DFT results

binding of the C4H4NO2⁻ anion to [Zn(H2O)6]²⁺ yielding [Zn(C4H4NO2)(H2O)5]⁺ + H2O in water, ligand, in any protonation state: succinimidate / DLPNO-CCSD(T)/CBS//B3LYP-D4 plus ωB97M-V/SMD solvation with no outer waters (remark: the same calculation in ωB97M-V/SMD missed its lab check; the method's mean absolute error on like measurements is 9.5 log units) / log K for binding at 25 °C 9.3
second transition state in the aqueous cleavage of the Sn-O bond of Sn(OH)3-OSn(OH)2CH3 (a cluster model of a tin-oxo resist) by H2O2 (keeping its O-O bond), 3 further explicit waters, etchant at 1 mol/L, a path on which the metal first binds the new group; at this point: 2 H transfers / B3LYP-D4/C-PCM / d(Sn–O) for the bond to the leaving group 2.227 Å / imag. freq. (abs. value) 419 cm^-1
Al,Sc-codoped polar orthorhombic (Pca2_1) HfO2 with Al on 3.12% and Sc on 3.12% of the cation sites and compensating vacancies on 1.56% of the O sites, σ = 0, one Hf30AlScO63 SQS supercell, coherent polarization reversal with polar/spacer layer exchange / r2SCAN meta-GGA (remark: not checked against measurements) / total energy change on polarization reversal with the dopant configuration frozen 13.6 meV per formula unit / half the switched polarization along c 48.3 μC/cm²
the reaction Mo(CH2CHCHCH2)3(g) + 12 O2(g) → Mo(s) + 12 CO2(g) + 9 H2(g) / rev-vdW-DF2 (remark: this method missed its lab check, putting depositions too far uphill) / ZPE-uncorrected reaction energy (electronic energies only) -48.33 eV / reaction free energy at 200 °C with each gas at 1 bar -53.99 eV / reaction free energy at 300 °C with each gas at 1 bar -54.91 eV / reaction free energy at 400 °C with each gas at 1 bar -55.86 eV
the reaction CHOH* → COH* + H* on IrAl(110) / non-spin-polarized r2SCAN+rVV10//rev-vdW-DF2 in VASP (remark: the same calculation in rev-vdW-DF2 missed its lab check; these minima needn't be the lowest) / forward energy barrier measured from the nearest reactant-side minimum along the reaction path 0.943 eV / reverse activation barrier from the local minimum immediately after the transition state 0.938 eV
CH3CH2CH3(ads) → CH3CH2CH2(ads) + H(ads) on the Ru(0001) surface / rev-vdW-DF2 / TS C···H distance (bond cleavage) 1.60 Å / ν_imag of the transition state (magnitude, slab frozen) 938 cm^-1 / net adsorbate charge at the transition state from Bader analysis -0.14 e / ZPE difference between transition state and initial state -0.17 eV
a-SiO2 (4.1 OH/nm²), Hf atom (in Cl2Hf; bonded to 2 Cl, and to 2 O of the surface) of the adsorbed product of the step O-H* + O-HfCl3* → (O)2HfCl2* + HCl (earlier: HfCl4 binds at O-H and loses Cl as HCl), surface coverage 0.69 nm⁻² / r2SCAN+rVV10 (remark: one small patch, and a learned potential made the glass; the surface is metastable, as it has a lower form; the product may have lower forms) / shortest Hf–Cl bond length 2.32 Å / maximum Hf–Cl bond length 2.34 Å / minimum adsorbate–substrate bond length d(Hf–O) 1.90 Å / longest adsorbate–surface Hf–O bond 1.92 Å / perpendicular height above the outermost heavy atom of the adsorbate-free substrate 0.3 Å
NH on RuAl(110) with mixed Al/Ru termination, simulation cell of 1.01 nm² in the surface plane / rev-vdW-DF2 / work function at a coverage of 1.0 per nm² 4.70 eV / q_Bader per adsorbate (average, 1.0 nm⁻²) -0.98 e / work function at a coverage of 3.9 per nm² 4.12 eV / q_Bader per adsorbate (average, 3.9 nm⁻²) -1.00 e / work function at a coverage of 5.9 per nm² 3.74 eV / q_Bader per adsorbate (average, 5.9 nm⁻²) -1.10 e